Simulation summary

* PdFe<sub>4</sub>Ta (#216): r2SCAN calculated E<sub>gap</sub> 0.00 eV
* ScSeF (C2/m), +1.5% biaxial strain in the (001) plane: evGW@r2SCAN calculated E<sub>gap</sub> 4.15 eV